Simulation summary

Task: estimate the r2SCAN-D4//ωB97X-D3(BJ) result for the gas-phase dissociative electron attachment e⁻ + CH2SiMe3 → CH3Si(CH)(CH3)2⁻ + H (parent molecule: trimethylsilylmethyl radical) (remark: not checked against measurements).
Answer: thermochemical threshold energy at 0 K 3.47 eV

Q: What does one-shot HSE06 on r2SCAN+rVV10 orbitals and geometries give for a free-standing Hf0.5Zr0.5O2 slab (parent phase: non-polar orthorhombic Pbcn, orientation: (100), cation layers: 6) (indexed with a = 4.9 Å, b = 5.7 Å, c = 5.2 Å, alternating Hf/Zr planes, +3% in-plane biaxial strain, unpassivated) (remark: not checked against measurements; the k-mesh can miss a band edge)?
A: The ionisation energy (mean of both faces) is 8.52 eV, the electron affinity (mean of both faces) is 2.72 eV and the calculated band gap (counting any surface states) is 5.80 eV.

Q: What does r2SCAN with a full core hole give for an O atom (neighbours Ga at 1.96 Å (which has 5 O), In at 2.07 Å (5 O), In at 2.12 Å (6 O); 3.97 Å from the defect) at an O vacancy (charge 0; the missing O was bonded to 2 Ga and 1 Zn; nearest metals Zn at 1.6 Å, Ga at 1.6 Å, Ga at 1.6 Å, Ga at 3.1 Å and Ga at 3.3 Å) in non-crystalline In–Ga–Zn oxide with [In]:[Ga]:[Zn] = 1:2:1 (spectral broadening 1 eV, measured ZnO peak used as the energy calibration standard) (remark: not checked against measurements; a learned potential made the glass)?
A: The peak cross-section of the O K-edge absorption (1st of 5 peaks) is 0.96 Mb, the peak cross-section of the O K-edge absorption (2nd of 5 peaks) is 0.67 Mb, the peak cross-section of the O K-edge absorption (3rd of 5 peaks) is 0.62 Mb, the peak cross-section of the O K-edge absorption (4th of 5 peaks) is 0.71 Mb and the peak cross-section of the O K-edge absorption (5th of 5 peaks) is 0.36 Mb.

Task: estimate the r2SCAN+rVV10 result for the reaction Si-O + H2 → Si-H + H-O of one molecule with one Si-O bond in amorphous Si2N2O (at one 1.64 Å bond picked for a low transition state, with the attacked Si bonded to 1 O and 3 N, and the leaving O to 2 Si at an angle of 115° to the bond, with the molecule beside it, before it reacts) (remark: a learned potential made the glass).
Answer: Bader charge of the attacked Si 3.13 e, Bader charge of the leaving O -1.64 e, Bader charge of the molecule's attacking H 0.00 e and Bader charge of the transferred H -0.01 e

Task: estimate the CCSD(T)//ωB97X-D3(BJ) result for the gas-phase dissociation AlMe3(C2H4) → AlMe2(C2H4) + CH3 (remark: not checked against measurements).
Answer: bond dissociation energy at 0 K 2.74 eV

Q: What does r2SCAN ΔSCF on r2SCAN+rVV10 geometries give for an O atom (bonded to C and Hf) of intact adsorbed Hf(OMe)4 on clean Ru(0001) surface (coverage 0.99 × 10¹⁴ cm⁻²) (remark: not checked against measurements)?
A: The initial-state part of the O 1s shift (relative to O bonded to C and Hf in gaseous Hf(OMe)4, after adding the adsorbate-free surface's work function) is 1.32 eV.

Q: What does DFT-HSE06 give for O interstitial in amorphous InGaZnO4 (cooling rate 270 K/ps) (site whose relaxed geometry at charge 0 is a peroxide anion, neighbors Zn at 1.91 and 1.98 Å for one O, Ga at 1.91 Å and Zn at 2.16 Å for its partner, EF at the bottom of the conduction band, ½O2 as reference) (remark: a learned potential made the glass; not checked against measurements, and a related check on crystals missed; one site in one model)?
A: The formation energy (charge 0) is 0.60 eV and the formation energy (charge -2) is -1.49 eV.

Task: estimate the harmonic transition-state theory on rev-vdW-DF2 result for Si* + MoI4* → SiI* + MoI3* on Si-terminated tetragonal MoSi2(112) (remark: this method missed its lab check on barriers; a lower path, on which other bonds change too, may exist).
Answer: log10 of the forward rate constant in s⁻¹ (200 °C, per site at unit coverages) 2.7, log10 of the forward rate constant in s⁻¹ (300 °C, per site at unit coverages) 4.4 and log10 of the forward rate constant in s⁻¹ (400 °C, per site at unit coverages) 5.6

Task: estimate the transition-state theory on ωB97M-V//r2SCAN+rVV10 result for the reaction O-[C3H9Si]* + Hf(NMe2)4 → O-Hf(NMe2)3* + [C3H9Si]NMe2 (Hf(NMe2)4 = tetrakis(dimethylamido)hafnium) at a full inhibitor layer of (dimethylamino)trimethylsilane (bound by SiMe3(NMe2) + H* → SiC3H9* + C2H7N; 3.9 per nm²) on amorphous Ta2O5 with 4.7 OH per 100 Å² of surface (1.27 nm² surface unit cell, gas-phase pressure of 10 Pa) (remark: not checked against measurements; from a constrained structure, not a true saddle; one patch of a glass that a learned potential made; the final products' energy is unknown; the slab has a lower form; with estimated vibrations).
Answer: log10 of the net rate per site in s⁻¹, ignoring competing reactions (150 °C) -35.3, log10 of the net rate per site in s⁻¹, ignoring competing reactions (250 °C) -29.9 and log10 of the net rate per site in s⁻¹, ignoring competing reactions (350 °C) -26.2

Q: What does LAK with a full core hole on r2SCAN geometries give for an O atom (neighbours Zn at 1.96 Å (which has 4 O), Zn at 2.02 Å (4 O), Zn at 2.03 Å (4 O), In at 2.13 Å (5 O)) in amorphous In-Zn oxide (In:Zn = 1:3) (defect-free, quenched sample 1, 1 eV broadening, energy scale calibrated to ZnO's measured peak) (remark: not checked against measurements; a learned potential made the glass)?
A: The peak cross-section of the O K-edge absorption (1st of 4 peaks) is 0.86 Mb, the peak cross-section of the O K-edge absorption (2nd of 4 peaks) is 0.82 Mb, the peak cross-section of the O K-edge absorption (3rd of 4 peaks) is 0.59 Mb and the peak cross-section of the O K-edge absorption (4th of 4 peaks) is 0.44 Mb.

Q: What does rev-vdW-DF2//r2SCAN+rVV10 give for the removal of one surface atom as H2O(g) on hydroxylated anatase TiO2(001) with 4.7 terminal OH/nm² after adsorption of 0.8 HCl/nm² (1.28 nm² slab cell) (remark: not checked against measurements; a rebuilt layer, which a real surface needn't reach; an upper bound)?
A: The removal energy (at the easiest site found, with any ligands taken from the surface) is 0.78 eV.

Task: estimate the r2SCAN-D4/SMD//B3LYP-D4 result for the aqueous oxidation of the Si-Si bond of SiF3-Si(SiH3)3 (a cluster model of silicon) by peracetic acid (3 further explicit waters, etchant at 1 mol/L, multistep oxidation) (remark: this method missed its lab check; the change with temperature is unreliable).
Answer: log10 of the Eyring rate per bond in s⁻¹ (80 °C, 1 mol/L of etchant) 6.9